Calculated properties

Calculations on Y8CuAg2 [Cm] with r²SCAN yield an occupation n_4d per Y atom of 2.1, a DOS-weighted average of E − E_F over occupied Y 4d states of -1.17 eV, an occupation n_3d per Cu atom of 9.6, a DOS-weighted average of E − E_F over occupied Cu 3d states of -3.67 eV, an occupation n_4d per Ag atom of 9.7 and a DOS-weighted average of E − E_F over occupied Ag 4d states of -5.23 eV. Calculations on Ga2Sn2S5 [Pna21] with r²SCAN yield a m_e* along b of 0.37 m₀, an electron m* (∥ c) of 0.49 m₀ and an electron effective mass along a of 3.0 m₀.